Computed values

crystal  space group  case  method  result  measured
AgCaClTe  R3̄m, #166  -  HSE06+D3  lowest optical phonon at the zone centre (negative if imaginary) 37.04 cm⁻¹  -
Al₃Zn  I4/mmm, #139  -  DFT (r2SCAN)  lowest optical phonon at the zone centre (negative if imaginary) 145.7 cm⁻¹  -
InGaP2  Cmmm  at 3 GPa  N12  lowest optical phonon at the zone centre (negative if imaginary) 49.43 cm⁻¹; mean electronic relative permittivity 8.991; long-wavelength refractive index (mean over directions) 2.998  -
Ag₅Sr  P6/mmm, #191  (112̄0) in-plane biaxial strain of +3%, no out-of-plane cell relaxation  DFT (r2SCAN)  lowest optical phonon at the zone centre (negative if imaginary) 41.89 cm⁻¹  -
zinc selenide  R3m, #160  in the ZnS lattice  DFT (r2SCAN)  lowest optical phonon at the zone centre (negative if imaginary) 30.85 cm⁻¹; mean electronic relative permittivity 6.289; long-wavelength refractive index (mean over directions) 2.508; birefringence (extraordinary less ordinary index) 0.021  unstrained ZnSe (phase not stated): electronic permittivity 5.9 (optical dielectric constant); unstrained ZnSe (zincblende, F-43m): refractive index 2.43 (at 1400 nm, 300 K)
STeTi  C2/m, #12  -  vdW-DF2  lowest optical phonon at the zone centre (negative if imaginary) -75.86 cm⁻¹  -
Ga₇Zr  Fm3̄m, #225  -  hybrid DFT (HSE06)  lowest optical phonon at the zone centre (negative if imaginary) -34.67 cm⁻¹  -
CFe₂Ga₂Y  P4/mmm, #123  (001) in-plane biaxial strain of +3%, no out-of-plane cell relaxation  DFT-PBEsol  lowest optical phonon at the zone centre (negative if imaginary) 120.9 cm⁻¹  -
La2PtGe3  Imm2  -  PET-OMAD-S (machine-learned potential)  lowest optical phonon at the zone centre (negative if imaginary) -42.07 cm⁻¹  -
BiBr₂Sr₂  I4/mmm, #139  -  GAM  lowest optical phonon at the zone centre (negative if imaginary) 34.58 cm⁻¹  -
AgCl₂Li  I4̄2d, #122  -  DFT-PBEsol  lowest optical phonon at the zone centre (negative if imaginary) 24.11 cm⁻¹; mean electronic relative permittivity 3.231; long-wavelength refractive index (mean over directions) 1.797; birefringence (extraordinary less ordinary index) -0.004  -
LiScAgAl  F-43m  -  hybrid DFT (HSE06)  lowest optical phonon at the zone centre (negative if imaginary) 181.2 cm⁻¹  -